| Compound | Space group | Case | Functional | Result |
|---|---|---|---|---|
| tetragonal Nb$_2$PbSrO$_6$ | #123 | -2% [001] uniaxial strain | PET-MAD-S 1.6 (machine-learned potential) | energy relative to the unstrained cell 5.428 meV/atom; uniaxial stress, positive in tension -6.824 GPa |
| Sn5Ge5Si6 | Cm | +2.25% biaxial strain in the (001) plane, other dimensions held | PET-OMat-S (machine-learned potential) | energy relative to the unstrained cell 10.01 meV/atom; mean in-plane stress, positive in tension 2.603 GPa |
| Ba3C | P63/mcm | +1% biaxial strain in the (0001) plane, other dimensions held | PET-OMat-S (machine-learned potential) | energy relative to the unstrained cell 0.777 meV/atom; mean in-plane stress, positive in tension 0.178 GPa |
| titanium mononitride (TiN) | - | +1.5% [111] uniaxial strain, lateral dimensions fixed | GFN1-xTB (tight binding) | energy relative to the unstrained cell 3.069 meV/atom; uniaxial stress, positive in tension 5.334 GPa |
| tetragonal MoWO$_6$ | #103 | under biaxial strain of -1.5% in the (100) plane | DFT-PBEsol | energy relative to the unstrained cell 3.310 meV/atom; mean in-plane stress, positive in tension -2.772 GPa |
| trigonal GaInScN$_3$ | #156 | +2.25% [1$\bar{1}$00] uniaxial strain, lateral dimensions fixed | PET-MAD-S 1.6 (machine-learned potential) | energy relative to the unstrained cell 5.248 meV/atom; uniaxial stress, positive in tension 5.336 GPa |
| 4H-germanium | - | [1$\bar{1}$00]–[0001] shear strain: +2.25% | GFN1-xTB (tight binding) | energy relative to the unstrained cell 1.056 meV/atom; shear stress 0.620 GPa |
| Ta2N | P-3m1 | -2.4% uniaxial strain along [0001] | SevenNet-l3i5 (machine-learned potential) | energy relative to the unstrained cell 6.372 meV/atom; uniaxial stress, positive in tension -6.301 GPa |
| InGaAl2P4 | Pm | +6.75% shear strain between [001] and [100] | PET-MAD-S 1.6 (machine-learned potential) | energy relative to the unstrained cell 11.39 meV/atom; shear stress 2.463 GPa |
| tetragonal ZrHfSi$_2$O$_8$ | #119 | under biaxial strain of +3% in the (001) plane | MACE-MPA-0 (machine-learned potential) | energy relative to the unstrained cell 19.03 meV/atom; mean in-plane stress, positive in tension 8.377 GPa |
| orthorhombic InMo$_2$Zr$_2$Te$_8$ | #44 | under biaxial strain of -0.5% in the (001) plane | MACE-MPA-0 (machine-learned potential) | energy relative to the unstrained cell 0.335 meV/atom; mean in-plane stress, positive in tension -0.379 GPa |
| YAl3O6 | C2/m | -1.2% biaxial strain in the (001) plane | DFT (r2SCAN) | energy relative to the unstrained cell 3.975 meV/atom; mean in-plane stress, positive in tension -4.440 GPa |
| tetragonal W$_3$Nb | #123 | [100]–[001] shear strain: +3% | PET-OMAD-S (machine-learned potential) | energy relative to the unstrained cell 4.366 meV/atom; shear stress 2.909 GPa |
| trigonal ZnBeSeTe | #156 | (0001)-plane biaxial strain: +1.5%, cell clamped out of plane | DFT-PBE | energy relative to the unstrained cell 4.133 meV/atom; mean in-plane stress, positive in tension 1.926 GPa |
| trigonal SnSiGe$_2$ | #156 | +2.4% [11$\bar{2}$0] uniaxial strain | DFT (r2SCAN) | energy relative to the unstrained cell 4.915 meV/atom; uniaxial stress, positive in tension 2.570 GPa |
| gallium(III) nitride (GaN) | - | under biaxial strain of +1% in the (0001) plane | DFT-PBEsol | energy relative to the unstrained cell 2.883 meV/atom; mean in-plane stress, positive in tension 4.139 GPa |